First-principles data

* Sn-doped t-HfO₂ (P42/nmc, 3.12% Sn on cation sites), zero stress, one Hf₃₁SnO₆₄ special quasirandom structure (SQS): hybrid DFT (HSE06) (remark: the same calculation in r2SCAN+rVV10 missed its lab check; functionals disagree widely) mean static permittivity (at fixed strain) 113.3, lowest principal static permittivity (at fixed strain) 17.1, middle principal static permittivity (at fixed strain) 122.8, highest principal static permittivity (at fixed strain) 200.1
* rutile-based superlattice of TiO₂ and ZrO₂ layered parallel to the (100) plane, 5 and 1 cation planes in turn, stress-free, space group P2, the ideal rutile cell's axes, single domain at 0 K and fixed strain: r²SCAN+rVV10 with PBEsol's Born charges and ε∞ (remark: this method missed its lab check; the rutile cell can't hold a distortion that may lower it; functionals disagree on how polar it is; the cell is polar, so this may be a frozen ferroelectric's response; undoped rutile TiO2 comes out much too soft) mean static permittivity 195, static permittivity normal to the layers 117, static permittivity along a 117, static permittivity along b 148, static permittivity along c 318
* perovskite BaTiO₃ with 2 substitutional Nb_Ti and 1 V_Ba in 8 formula units, single-domain Cm phase, lowest-energy configuration sampled, clamped at its stress-free lattice, 0 K, pseudocubic axes ordered a ≤ b ≤ c: r²SCAN+rVV10 with PBEsol's Born charges and ε∞ (remark: this method missed its lab check; the cell is polar, so this may be a frozen ferroelectric's response) mean static permittivity 82.3, static permittivity along a 53.4, static permittivity along b 53.4, static permittivity along c 140
* rutile TiO₂ with 1 Ti replaced by Zr in a supercell of 8 formula units, (110) film at +2% biaxial strain, space group Cm, the ideal rutile cell's axes a ≤ b, single domain at 0 K and fixed strain: r²SCAN+rVV10 with PBEsol's Born charges and ε∞ (remark: this method missed its lab check; functionals disagree on how polar it is; for one orientation of the dopants; the cell is polar, so this may be a frozen ferroelectric's response; its symmetry isn't settled; undoped rutile TiO2 comes out much too soft) mean static permittivity 1800, static permittivity normal to the film 109, static permittivity along a 700, static permittivity along b 700, static permittivity along c 3990
* tetragonal (P42/nmc) ZrO2 with uncompensated vacancies on 3.12% of the O sites, clamped to the polar phase's (111) plane at +2% biaxial strain, in its own lowest orientation, Zr32O62 cell: r²SCAN+rVV10 (remark: this method missed its lab check; functionals disagree widely) mean static permittivity (at fixed strain) 66.2, static permittivity normal to the film (at fixed strain, with its fourfold axis at about 55° to the film's normal) 31.9, lowest principal static permittivity (at fixed strain) 18.0, middle principal static permittivity (at fixed strain) 41.8, highest principal static permittivity (at fixed strain) 138.9
* P42/nmc-phase ZrO₂ (tetragonal), polar-phase (101) in-plane lattice, ε_∥ = -1%, this phase in its lowest-energy epitaxial orientation: r²SCAN+rVV10 (remark: this method missed its lab check) mean static permittivity (at fixed strain) 42.7, static permittivity normal to the film (at fixed strain, with its fourfold axis at about 45° to the film's normal) 39.3, lowest principal static permittivity (at fixed strain) 18.1, middle principal static permittivity (at fixed strain) 52.1, highest principal static permittivity (at fixed strain) 58.0
* Sn-doped t-ZrO₂ (P42/nmc, 25% Sn on cation sites), zero stress, one Zr₂₄Sn₈O₆₄ special quasirandom structure (SQS): DFT (PBEsol) (remark: the same calculation in r2SCAN+rVV10 missed its lab check; the tetragonal cell is distorted, and is tetragonal only on average; linear only in small fields) mean static permittivity (at fixed strain) 50.9, lowest principal static permittivity (at fixed strain) 19.0, middle principal static permittivity (at fixed strain) 54.4, highest principal static permittivity (at fixed strain) 79.2
* SrTiO₃ perovskite, (110) film at +1% biaxial strain, space group Cc, pseudocubic axes a ≤ b, single domain at 0 K and fixed strain: r²SCAN+rVV10 with PBEsol's Born charges and ε∞ (remark: this method missed its lab check; a very soft mode makes the permittivity uncertain normal to the film; the cell is polar, so this may be a frozen ferroelectric's response; its symmetry isn't settled; omits the quantum motion that keeps real SrTiO3 non-polar) mean static permittivity 660, static permittivity normal to the film 530, static permittivity along a 930, static permittivity along b 930, static permittivity along c 102